Computed values

crystal; symmetry; case; theory; remark; result
Y₄NbN₅; I4; (110)-oriented surface, t_film = 10.6 Å; HSE06 hybrid DFT; -; work function 2.18 eV
TaPd₂Zn; P4/mmm; -; r2SCAN meta-GGA; -; "density of states within about 0.2 eV of the Fermi level 0.459 states/eV per atom; mean Fermi velocity 5.498 10⁵ m/s"
ordered GeSb₂S₀.₅Te₃.₅; Pm; nanosheet, thickness 1 layer; HSE12s+SOC; doubtful; ionization energy 5.69 eV
BaGaAl; P3m1; neutral vacant Al site (VAl), 54-atom cell, chemical potentials of the pure elements; r2SCAN meta-GGA; -; formation energy 1.37 eV
RuIr₅; P4/mmm; -; DFT-LDA; -; calculated band gap 0.00 eV
Pb3SSe2; P21/m; (100) surface, 14.8 Å film; r²SCAN+rVV10; -; electron affinity 3.97 eV
LaPd4B; P6/mmm; neutral Pd-on-La antisite (6-fold site), 36-atom cell; GGA-PBEsol; -; density of states within about 0.4 eV of the Fermi level 0.377 states/eV per atom
AuI (aurous iodide); C2/m; neutral vacant Au site (VAu) (site 1 of 2), 32 atoms per supercell; rVV10; -; "calculated widest gap near the Fermi level 1.150 eV; calculated gap between filled and empty levels 0.000 eV"